Simulation summary

With r²SCAN+rVV10, we obtain for the etch step (*C)2Si(OH)2 + H2O(g) + H2O(g) → (*C)Si(OH)3 + *CH + H2O(g) (H2O breaking the Si-C back bond, with a second H2O as the proton's relay; once the site has reacted with 1 H2O) on 4H-SiC(0001) with a single hydrogen atom chemisorbed on each first-layer Si atom (cell area 0.98 nm²) (remark: this method missed its lab check on barriers; a higher saddle may lie on the way; on the hexagonally stacked one of this polytype's two terraces) an activation barrier (from the adsorbed state) of 2.74 eV, a transition-state energy (relative to the separated reactants) of 1.72 eV and a reverse barrier (from the adsorbed products) of 2.81 eV.
With RPBE//r²SCAN+rVV10, we obtain for the etch step (*N)3Si(NH2) + HF(g) + HF(g) → (*N)3SiF + HF(g) + NH3(g) (HF replacing NH2, with a second HF as the proton's relay) on amorphous Si3N4 with 4.3 NH2 and 4.3 NH per nm² (at a site where one Si atom starts bonded to N at 1.73, N at 1.73, N at 1.79, N at 1.79 Å, 1.16 nm² cell) (remark: r2SCAN+rVV10 missed its lab check on barriers; a higher saddle may lie on the way; its edge-sharing tetrahedra may be unusually reactive; one patch of a glass that a learned potential made; one site of one small amorphous model; the saddle covers only a later part of the step; the surface is metastable, as it has a lower form) an activation barrier (from the adsorbed state) of 0.85 eV, a transition-state energy (relative to the separated reactants) of -0.30 eV and an overall barrier (largest rise from any state to a later one, desorption included) of 0.85 eV.
Calculations on the reaction H2O(g) → OH* + H* (dissociative adsorption; OH goes to the Ga atom and H to the As atom) at the two atoms of one dimer (bare Ga and bare As) on GaAs (001) (clean, c(4x4) alpha phase) (dimer in the middle position of its block, in-plane cell area 1.28 nm²) with HSE06-D3(BJ)//r²SCAN+rVV10 (remark: r2SCAN+rVV10 missed its lab check on barriers) yield an activation barrier (from the adsorbed state) of 1.42 eV, a transition-state energy (relative to the separated reactants) of 0.75 eV and a reverse barrier of 1.01 eV.
Calculations on the etch step (*Si)(*SiH)2Si(OCH3) + HCl(g) → (*Si)(*SiH)SiCl(OCH3) + *SiH2 (HCl breaking the Si-Si chain bond) on Si(110):H (1 H per top Si) (cell area 1.25 nm²) with r²SCAN+rVV10 (remark: this method missed its lab check on barriers) yield an activation barrier (from the adsorbed state) of 1.56 eV, a transition-state energy (relative to the separated reactants) of 1.32 eV, a reverse barrier of 1.07 eV and an overall barrier (largest rise from any state to a later one) of 1.56 eV.
Calculations on the etch step (*Ge)2(*GeH)Ge(OH) + H2O(g) + H2O(g) → (*Ge)(*GeH)Ge(OH)2 + *GeH + H2O(g) (H2O breaking the Ge-Ge back bond, with a second H2O as the proton's relay) on OH/H-terminated Ge(100)-(2×1) (one of each per dimer, all OH on one side of the row) (Ge site (starting bonds O 1.80, Ge 2.44, Ge 2.45, Ge 2.52 Å) whose 2.45 Å bond is broken, cell area 1.28 nm²) with RPBE//r²SCAN+rVV10 (remark: r2SCAN+rVV10 missed its lab check on barriers) yield an activation barrier (from the adsorbed state) of 2.05 eV, a transition-state energy (relative to the separated reactants) of 1.52 eV and a reverse barrier (from the adsorbed products) of 0.81 eV.
Calculations on the etch step (*O)2Si(OH)2 + H2O(g) → (*O)Si(OH)3 + *OH (H2O breaking the Si-O back bond; once the site has reacted with 1 H2O) on α-quartz SiO$_{2}$(10-10) with a vicinal silanol density of 7.6 nm⁻² (cell area 1.31 nm²) with RPBE//r²SCAN+rVV10 (remark: r2SCAN+rVV10 missed its lab check on barriers; a higher saddle may lie on the way) yield an activation barrier (from the adsorbed state) of 1.93 eV, a transition-state energy (relative to the separated reactants) of 1.60 eV and a reverse barrier of 1.23 eV.
Calculations on the ligand transfer F* + SiCl2(CH3)2 → Cl* + SiFCl(CH3)2, which hands Cl to a top Ga atom (originally bonded to 3 F and 2 O) on fluorinated β-Ga$_{2}$O$_{3}$(010) with 11.6×10¹⁴ F/cm² (1.37 nm² supercell) with ωB97M-V//r²SCAN+rVV10 (remark: r2SCAN+rVV10 missed its lab check on barriers; the surface is metastable, as it has a lower form) yield an activation barrier (from the adsorbed state) of 0.14 eV, a transition-state energy (relative to the separated reactants) of -0.80 eV and a reverse barrier (from the adsorbed products) of 0.42 eV.
With ωB97M-V//r²SCAN+rVV10, we obtain for the reaction AsH2C(CH3)3(g) → AsHC(CH3)3* + H* (dissociative adsorption; AsHC(CH3)3 goes to the In atom and H to the As atom) at two bonded surface atoms (bare In and bare As) on unpassivated clean InAs(110) surface (1.57 nm² supercell) (remark: r2SCAN+rVV10 missed its lab check on barriers) an activation barrier (from the adsorbed state) of 1.59 eV, a transition-state energy (relative to the separated reactants) of 0.60 eV and a reverse barrier of 1.46 eV.